Simulation summary

1. Ga2MgTe2Se2 (space group C2): r2SCAN+rVV10 and r2SCAN second-order elastic constant C46 -0.1 GPa